DFT (r2SCAN) predicts that PdIBr (P212121) has a shear modulus of elasticity of 7 GPa and an E of 16 GPa. a learned potential, in random cells that it relaxed and DFT didn't predicts that B2 TaMo has an E_ord (MLIP energies, cells relaxed with the MLIP and not DFT) of 76 meV atom⁻¹. DFT (r2SCAN) gives Ca3GaN (Pm-3m) a density ρ of 2.96 g/cm^3, a formation energy with respect to competing phases of 49 meV atom⁻¹, a cohesive energy Ec of 3.48 eV/atom and a density of states at the Fermi level of 0.61 per eV per atom. DFT (r2SCAN) gives a (1 0 1) slab of NiCuAl4 (P4/mmm) (NSP calculation) a work function φ of 4.2 eV. Ziman's formula (on r2SCAN's electron-phonon coupling, with PBEsol's spin-orbit correction) gives Ni2SnAs (Pmmn) (spin-orbit: if heavy) a d ln ρe-ph/dT at T = 300 K (r2SCAN, SOC-corrected where applicable) of 0.355 % per K. hybrid DFT (HSE06) gives Ba2GaTaO6 (Fm-3m) (temperature: 300) a κL along the highest-κL direction (BTE, HSE06, 300 K) of 7.55 W/(m·K), a κL,avg (300 K, isotopically pure, BTE, HSE06) of 7.60 W/(m·K), a fractional four-phonon scattering rate Γ4/Γ_tot of heat-carrying phonons at 300 K from the HSE06 Boltzmann transport equation (BTE) of 5.4 %, a phonon mean free path at 50% cumulative lattice thermal conductivity at 300 K (BTE, HSE06) of 19.4 nm, an a-axis lattice thermal conductivity at 300 K (BTE, HSE06) of 7.55 W/(m·K) and a lattice contribution to the thermal conductivity along b at 300 K (Boltzmann transport, HSE06 hybrid functional) of 7.55 W/(m·K). DFT (r2SCAN) predicts that Lu2O2(O2) (C2/m) has a density ρ of 9.47 g/cm^3, a formation energy with respect to competing phases of 25 meV atom⁻¹ and a cohesive energy Ec of 6.53 eV/atom. strained cells' stresses (r2SCAN+rVV10) gives Sr3LaBi3 (C2) a longitudinal modulus used as AMSET input of 69 GPa. DFT (r2SCAN) gives MgCN2 (R-3m) (carriers: holes, per-atom: 0.05) a r2SCAN-calculated critical temperature for superconductivity at a hole doping level of 0.05 per atom of 0.0 K, a superconducting Tc from an anisotropic r2SCAN calculation at a hole concentration of 0.05 per atom of 0.0 K, a λ (r2SCAN, 0.05 holes/atom) of 0.21 and a logarithmic average phonon frequency ω_log at 0.05 holes per atom in r2SCAN of 29.9 meV. DFT (r2SCAN) gives CuPt-ordered GaAlAs2 a B0 of 74 GPa. MPB, on r2SCAN+rVV10 with the gap of HSE06 gives beta-LiAsSe2 a min. pitch of two adjacent waveguides operating at 1550 nm of 893 nm. hybrid DFT (HSE06) gives CdAs2 (P41212) a calculated minimum direct band gap of 1.55 eV. hybrid DFT (HSE06) gives As4Te3S3 (P1) a calculated band gap of 1.1 eV. r2SCAN, from the Fermi surface gives AgZn3 (Pmmn) an average Drude plasma frequency of 8.20 eV. DFT (r2SCAN) predicts that Re2Mn3Be (Cmcm) has an atomic volume of 12 Å³/atom. hybrid DFT (HSE06) predicts that 4H-SiC (P63mc) (temperature: 300) has a κL along the highest-κL direction (BTE, HSE06, 300 K) of 468.54 W/(m·K), a κL,avg (300 K, isotopically pure, BTE, HSE06) of 495.50 W/(m·K), a fractional four-phonon scattering rate Γ4/Γ_tot of heat-carrying phonons at 300 K from the HSE06 Boltzmann transport equation (BTE) of 1.1 %, a phonon mean free path at 50% cumulative lattice thermal conductivity at 300 K (BTE, HSE06) of 821.4 nm, an a-axis lattice thermal conductivity at 300 K (BTE, HSE06) of 468.54 W/(m·K) and a lattice contribution to the thermal conductivity along b at 300 K (Boltzmann transport, HSE06 hybrid functional) of 468.54 W/(m·K). When it is measured, the thermal conductivity is 471 W/(m K) (4H, single crystal, in the basal plane, 300 K, semi-insulating).